1. rutile-type SiO$_2$, neutral H interstitial ($\mathrm{H_{i}}$), 48-atom cell: PBE maximum atomic displacement in the host lattice 0.177 Å
2. SeS2 (C2), neutral Se interstitial, 24-atom cell: PBE+D3(BJ) maximum atomic displacement in the host lattice 1.571 Å
3. B1 ZnO, neutral H interstitial ($\mathrm{H_{i}}$), 32-atom cell: PBEsol maximum atomic displacement in the host lattice 0.237 Å
4. alpha-Ti (P6$_3$/mmc), neutral H interstitial ($\mathrm{H_{i}}$), 36-atom cell: r2SCAN maximum atomic displacement in the host lattice 0.039 Å
5. Ga$_3$In$_3$PAs$_5$ (P3m1), neutral interstitial As ($\mathrm{As_{i}}$), 36-atom cell: PBE maximum atomic displacement in the host lattice 1.296 Å
6. α-quartz GeO2 (P3221), neutral H interstitial, 27-atom cell: LDA maximum atomic displacement in the host lattice 0.435 Å
7. β-Si$_3$N$_4$, neutral interstitial Si ($\mathrm{Si_{i}}$), 28-atom cell: PBEsol maximum atomic displacement in the host lattice 0.073 Å
8. In$_2$PAs (R3m), neutral interstitial In ($\mathrm{In_{i}}$), 28-atom cell: PBE maximum atomic displacement in the host lattice 0.320 Å
9. B3Al3P5As (Pmm2), neutral As interstitial, 24-atom cell: PBE maximum atomic displacement in the host lattice 1.557 Å
10. TiZrSe$_4$ (P2/m), neutral interstitial Ti ($\mathrm{Ti_{i}}$), 24-atom cell: PBE+D3(BJ) maximum atomic displacement in the host lattice 0.128 Å
11. Cu3Au-type Pt$_3$V, neutral B interstitial ($\mathrm{B_{i}}$), 32-atom cell: PBE maximum atomic displacement in the host lattice 0.101 Å
12. dhcp Cu, neutral B interstitial ($\mathrm{B_{i}}$), 36-atom cell: PBEsol maximum atomic displacement in the host lattice 0.148 Å